When Li2GeSe3 (Imm2, #44) ((001)-plane biaxial strain: -1%) is calculated with GGA-PBEsol, the calculated direct band gap is 0.669 eV.